Simulation summary

According to DFT (r2SCAN), the (11-20) facet of Nb<sub>2</sub>SC MAX phase (6.5 Å thick layer) has a surface energy σ of 2.07 J/m2.